According to DFT (r2SCAN), Pr4Na5Ge4O16F (No. 82) has a density ρ of 4.92 g/cc and a ΔE vs. competing phases of 2 meV/atom.